With RPBE, we obtain for the (010) face of Rb3Tl3Bi2 (space group #63) (remark: relaxed again to a c axis 6% longer than its try's) an adsorption energy of H by RPBE of 0.34 eV. Calculations on Ni3Sn2Sb (space group #63) with RPBE (remark: −0.06 eV and −0.45 eV on other faces) yield an adsorption energy of H by RPBE of -0.38 eV. With RPBE, we obtain for the (110) face of ScWTc2 (space group #225) an adsorption energy of H by RPBE of -0.81 eV, an adsorption energy of S by RPBE of -3.15 eV and an adsorption energy of H less that of S by RPBE of 2.34 eV. With RPBE, we obtain for the (0001) face of Ni2Pb (space group #194) an adsorption energy of H by RPBE of -0.08 eV, an adsorption energy of S by RPBE of -0.793 eV and an adsorption energy of H less that of S by RPBE of 0.71 eV. Calculations on the (201) face of Th3Si2 (space group #127) with RPBE yield an adsorption energy of H by RPBE of -0.76 eV, an adsorption energy of Cl by RPBE of -2.60 eV and an adsorption energy of H less that of Cl by RPBE of 1.84 eV. Calculations on the (110) face of Heusler Co2MnGa with RPBE yield an adsorption energy of H by RPBE of -0.75 eV, an adsorption energy of OH by RPBE of -0.54 eV and an adsorption energy of H less that of OH by RPBE of -0.22 eV. Calculations on the (0001) face of Mn2GaC MAX phase (space group #194) with RPBE yield an adsorption energy of H by RPBE of -0.74 eV, an adsorption energy of N by RPBE of -0.66 eV and an adsorption energy of H less that of N by RPBE of -0.08 eV. Calculations on the (001) face of PaSnSb (space group #139) with RPBE yield an adsorption energy of H by RPBE of 0.36 eV. Calculations on the (10-1) face of HgIn4Te3 (space group #13) with RPBE (remark: relaxed again to a volume 14% larger than its try's) yield an adsorption energy of H by RPBE of 0.63 eV, an adsorption energy of OH by RPBE of 0.46 eV and an adsorption energy of H less that of OH by RPBE of 0.17 eV. With RPBE, we obtain for the (010) surface of Al3AsTe3 (space group Cm) an adsorption energy of H by RPBE of 0.51 eV. Calculations on the (31-1) face of Ni5Pt2 (space group #12) with RPBE yield an adsorption energy of H by RPBE of -0.41 eV. With RPBE, we obtain for the (001) face of Sr2InAl3 (space group #8) an adsorption energy of H by RPBE of -0.38 eV. Calculations on the (001) face of Pd3Bi2S2 (space group #12) (slab: large) with RPBE yield an adsorption energy of H by RPBE of 0.57 eV, an adsorption energy of OOH by RPBE of 3.855 eV and an adsorption energy of H less that of OOH by RPBE of -3.28 eV. Calculations on the (210) face of ZrIrZn (space group #62) (slab: large) with RPBE yield an adsorption energy of H by RPBE of -0.426 eV. With RPBE, we obtain for the (131) face of MnFeB3 (space group #63) an adsorption energy of H by RPBE of -0.40 eV, an adsorption energy of OH by RPBE of -0.52 eV and an adsorption energy of H less that of OH by RPBE of 0.13 eV. With RPBE, we obtain for the (11-23) face of Hf3O (space group #167) an adsorption energy of H by RPBE of -1.07 eV. Calculations on the (110) face of Zr3Ga (space group #86) with RPBE yield an adsorption energy of H by RPBE of -0.77 eV. Calculations on the (10-10) face of Nb2GaC MAX phase with RPBE yield an adsorption energy of H by RPBE of -0.32 eV, an adsorption energy of N by RPBE of -0.96 eV and an adsorption energy of H less that of N by RPBE of 0.634 eV. With RPBE, we obtain for the (110) face of Heusler Co2MnSb (space group #225) an adsorption energy of H by RPBE of -0.72 eV, an adsorption energy of S by RPBE of -2.132 eV and an adsorption energy of H less that of S by RPBE of 1.41 eV. With RPBE, we obtain for the (110) face of Hf3Sb (space group #82) an adsorption energy of H by RPBE of -0.99 eV, an adsorption energy of OH by RPBE of -2.04 eV and an adsorption energy of H less that of OH by RPBE of 1.05 eV. Calculations on the (110) face of FeRhAs4 (space group #10) with RPBE yield an adsorption energy of H by RPBE of -0.04 eV, an adsorption energy of OH by RPBE of 0.26 eV and an adsorption energy of H less that of OH by RPBE of -0.30 eV. With RPBE, we obtain for the (131) face of LaPdSn2 (space group #63) an adsorption energy of H by RPBE of 0.12 eV. Calculations on the (100) surface of MgRu5Ga6 (space group Immm) with RPBE yield an adsorption energy of H by RPBE of -0.435 eV, an adsorption energy of CO by RPBE of -2.17 eV and an adsorption energy of H less that of CO by RPBE of 1.74 eV. Calculations on the (115) face of Mn4Ni15Pd (space group #123) (slab: large) with RPBE yield an adsorption energy of H by RPBE of -0.49 eV, an adsorption energy of CO by RPBE of -1.613 eV and an adsorption energy of H less that of CO by RPBE of 1.12 eV.